Ca2FePbO6 in I4/m, on the lattice of Sr2FePbO6
functional: PBEsol
mean nearest-neighbour (NN) spacing: 2.042 Å
mean Ca-site bond distance (CN = 8): 2.639 Å

Bi2Te3 in P-3m1, +2% (0001) biaxial strain, out-of-plane dimension fixed
functional: HSE06+D3
mean nearest-neighbour (NN) spacing: 3.102 Å
shortest Te–neighbor distance in the first coordination shell: 3.061 Å
longest Te–neighbour distance in the first coordination sphere: 3.266 Å

In2Al5As4Sb3 in R3m, +1.5% uniaxial strain along [0001], other dimensions held
functional: r2SCAN
mean nearest-neighbour (NN) spacing: 2.558 Å
shortest Sb–neighbor distance in the first coordination shell: 2.640 Å
longest Sb–neighbour distance in the first coordination sphere: 2.841 Å

Ba3Hf2S7 in I4/mmm, shear strain of +2.4% between the [110] and [001] directions
functional: HSE06
mean nearest-neighbour (NN) spacing: 2.672 Å
shortest Ba–neighbor distance in the first coordination shell: 3.108 Å
longest Ba–neighbour distance in the first coordination sphere: 3.544 Å

Lu3ScHfN4 in Cm, +4.5% shear strain between [010] and [100]
functional: r2SCAN
mean nearest-neighbour (NN) spacing: 2.229 Å
shortest Sc–neighbor distance in the first coordination shell: 2.183 Å
longest Sc–neighbour distance in the first coordination sphere: 2.428 Å

brookite TiO2 in Pbca, +2.25% shear strain between [001] and [010]
functional: r2SCAN
mean nearest-neighbour (NN) spacing: 1.889 Å
shortest Ti–neighbor distance in the first coordination shell: 1.871 Å
longest Ti–neighbour distance in the first coordination sphere: 2.087 Å

Pt5O8 in F-43m, on the lattice of Ni5O8
functional: r2SCAN
mean nearest-neighbour (NN) spacing: 1.937 Å
average distance from the Pt site to the atoms in its nearest-neighbour shell: 1.953 Å

K2MnGeF6 in R-3, 120° spin-spiral state
functional: PBEsol
mean nearest-neighbour (NN) spacing: 2.225 Å

Cu2MnI4 in Fmm2, fixed Cu2CoI4 cell
functional: r2SCAN
mean nearest-neighbour (NN) spacing: 2.611 Å
mean Mn-site bond distance (CN = 4): 2.692 Å

C14H24CoN2O15As4 in C2/c, fixed C14H24CoN2O15P4 cell
functional: r2SCAN+rVV10
mean nearest-neighbour (NN) spacing: 1.190 Å
mean As-site bond distance (CN = 3): 1.689 Å

NaOH in R3m
functional: PBEsol
remark: doubtful
mean nearest-neighbour (NN) spacing: 1.389 Å

LiCaCl3 in Cmc21, shear strain of +1.12% between the [001] and [010] directions
functional: HSE06+D3
mean nearest-neighbour (NN) spacing: 2.457 Å
shortest Cl–neighbor distance in the first coordination shell: 2.344 Å
longest Cl–neighbour distance in the first coordination sphere: 2.767 Å

CaSc2O4 in Pnma, under uniaxial strain of +4.5% in the [010] direction, other dimensions fixed
functional: r2SCAN
mean nearest-neighbour (NN) spacing: 2.157 Å
shortest Ca–neighbor distance in the first coordination shell: 2.465 Å
longest Ca–neighbour distance in the first coordination sphere: 2.670 Å

ordered Hg0.4Cd0.6Se0.6Te0.4 in Cm, fixed Hg2Zn3Se3Te2 cell
functional: HSE06
mean nearest-neighbour (NN) spacing: 2.592 Å
mean Cd-site bond distance (CN = 4): 2.623 Å

HfTi2Cu4Si4 in Imm2, +1% (010) biaxial strain, out-of-plane dimension fixed
functional: r2SCAN
mean nearest-neighbour (NN) spacing: 2.435 Å
shortest Cu–neighbor distance in the first coordination shell: 2.285 Å
longest Cu–neighbour distance in the first coordination sphere: 2.474 Å

NbIr2 in C2/m, fixed CrIr2 cell
functional: r2SCAN
mean nearest-neighbour (NN) spacing: 2.604 Å
mean Nb-site bond distance (CN = 12): 2.662 Å

SnMgSSe, atomically thin sheet, biaxial in-plane strain ε = +0.75%
functional: PBEsol
mean nearest-neighbour (NN) spacing: 2.550 Å
thickness t measured between outermost atomic centres: 4.699 Å
shortest Se–neighbor distance in the first coordination shell: 2.753 Å
longest Se–neighbour distance in the first coordination sphere: 2.753 Å

Ti2CdI4 in C2/m, +1.6% (001) biaxial strain, out-of-plane dimension fixed
functional: r2SCAN
mean nearest-neighbour (NN) spacing: 2.942 Å
shortest Cd–neighbor distance in the first coordination shell: 3.794 Å
longest Cd–neighbour distance in the first coordination sphere: 4.164 Å

FeNb2S6 in Cm, under uniaxial strain of +1.6% in the [010] direction, other dimensions fixed
functional: HSE06+D3
mean nearest-neighbour (NN) spacing: 2.331 Å
shortest Fe–neighbor distance in the first coordination shell: 2.299 Å
longest Fe–neighbour distance in the first coordination sphere: 2.313 Å

TiSiO4 in P21, fixed SiGeO4 cell
functional: HSE06
mean nearest-neighbour (NN) spacing: 1.689 Å
mean Ti-site bond distance (CN = 4): 1.800 Å

Ga6P4SbAs in C222, fixed In6P4SbAs cell
functional: r2SCAN
mean nearest-neighbour (NN) spacing: 2.597 Å
mean Ga-site bond distance (CN = 4): 2.620 Å

Zr8Co2N in C2/m, under uniaxial strain of +2.4% in the [010] direction, other dimensions fixed
functional: r2SCAN
mean nearest-neighbour (NN) spacing: 2.457 Å
shortest Zr–neighbor distance in the first coordination shell: 2.264 Å
longest Zr–neighbour distance in the first coordination sphere: 2.619 Å

Sc2Se2Te in Immm, +1% (001) biaxial strain, out-of-plane dimension fixed
functional: HSE06
mean nearest-neighbour (NN) spacing: 2.739 Å
shortest Te–neighbor distance in the first coordination shell: 2.918 Å
longest Te–neighbour distance in the first coordination sphere: 2.918 Å

MnNiGa2 in P4/mmm, fixed MnPdGa2 cell
functional: PBEsol
mean nearest-neighbour (NN) spacing: 2.602 Å
mean Ni-site bond distance (CN = 12): 2.643 Å

LaPd3B in Pm-3m, on the lattice of EuPd3B
functional: PBEsol
mean nearest-neighbour (NN) spacing: 2.325 Å
mean La-site bond distance (CN = 12): 3.037 Å

In3Al2N4As in Imm2, +1.6% (001) biaxial strain, out-of-plane dimension fixed
functional: r2SCAN
mean nearest-neighbour (NN) spacing: 2.100 Å
shortest In–neighbor distance in the first coordination shell: 2.174 Å
longest In–neighbour distance in the first coordination sphere: 2.229 Å

CaAuHg3 in I4mm, on the lattice of CaAuZn3
functional: PBEsol
mean nearest-neighbour (NN) spacing: 2.620 Å
average distance from the Hg site to the atoms in its nearest-neighbour shell: 2.703 Å

GeSbTe3 in P21/m, shear strain of +2.25% between the [010] and [100] directions
functional: r2SCAN+rVV10
mean nearest-neighbour (NN) spacing: 2.874 Å
shortest Ge–neighbor distance in the first coordination shell: 2.762 Å
longest Ge–neighbour distance in the first coordination sphere: 3.154 Å

ordered AlP0.5As0.5 in P-4m2, fixed Ga2PAs cell
functional: r2SCAN
mean nearest-neighbour (NN) spacing: 2.399 Å
mean Al-site bond distance (CN = 4): 2.406 Å

Ba4Sr3MgGe4 in Pm, +2.25% (001) biaxial strain, out-of-plane dimension fixed
functional: HSE06
mean nearest-neighbour (NN) spacing: 3.259 Å
shortest Ge–neighbor distance in the first coordination shell: 2.934 Å
longest Ge–neighbour distance in the first coordination sphere: 3.897 Å

MnNbZn4 in F-43m, on the lattice of TiNbZn4
functional: r2SCAN
mean nearest-neighbour (NN) spacing: 2.642 Å
mean Mn-site bond distance (CN = 16): 2.965 Å

ordered In0.625Ga0.25Al0.125N in P3m1, shear strain of +3.38% between the [1-100] and [11-20] directions
functional: HSE06
mean nearest-neighbour (NN) spacing: 2.016 Å
shortest Ga–neighbor distance in the first coordination shell: 1.925 Å
longest Ga–neighbour distance in the first coordination sphere: 2.061 Å